{"formula": "hydroxylated (101) surface of α-cristobalite SiO2, 4.9 OH nm⁻², all single silanols", "case": "reaction O-Si(SiCl3)Cl2* + H2O + H2O → O-Si(SiCl3)Cl(OH)* + HCl + H2O (co-reactant's ligand exchange; following O-H* + Si2Cl6 → O-Si(SiCl3)Cl2* + HCl; the grafted Si is bonded to one O of the surface; SiCl3 = trichlorosilyl), 1.63 nm² surface cell", "xc": "HSE06-D3(BJ)//r²SCAN+rVV10", "remark": "r2SCAN+rVV10 missed its lab check on barriers", "Ea (relative to the adsorbed state) [eV]": 0.70, "transition-state energy relative to the separated reactants [eV]": -0.45, "Eb,rev referenced to the adsorbed products [eV]": 0.19, "energetic span δE, max(Ej − Ei) with state j after state i, desorption included [eV]": 1.29}
{"formula": "a-InGaZnO4 (cooling rate 3 K/ps)", "case": "In atom (neighbours O at 2.05, 2.13, 2.14, 2.20, 2.24 and 2.64 Å; nearest metal Ga at 2.82 Å; 4.5 Å from the defect) at an O vacancy (charge +1; the missing O was bonded to 1 Ga and 2 Zn; nearest metals Ga at 1.5 Å, Zn at 2.0 Å, Zn at 2.0 Å, Ga at 2.9 Å and Ga at 3.0 Å)", "xc": "r2SCAN meta-GGA", "remark": "not checked against measurements; a learned potential made the glass; this method's Ga and In couplings were 30 to 70% too small in two measured radicals; the isotropic part lacks core polarization; this form is never the stable one in HSE06", "¹¹⁵In Fermi contact hyperfine coupling [MHz]": 70.6, "principal hyperfine parameter Aii of ¹¹⁵In (smallest in magnitude) [MHz]": 68.7, "principal value of A(¹¹⁵In) with the second-largest magnitude [MHz]": 68.8, "largest-magnitude principal value of the ¹¹⁵In hyperfine tensor [MHz]": 74.3}